Computed values

SiO₂-covered 4H-SiC(11-20), C atom (bonded to 3 Si at 1.82 to 1.84 Å; 2.8 Å from the defect's centre; 1.0 Å into the 4H-SiC from the interface) at a C vacancy (charge +1; spin moment 1 μB; 2.2 Å into the 4H-SiC from the interface) in a stack by hybrid DFT (HSE06) (remark: one small model of the interface; atoms move off their sites) => carbon partial atomic charge (IAO scheme, ground state) -0.86 e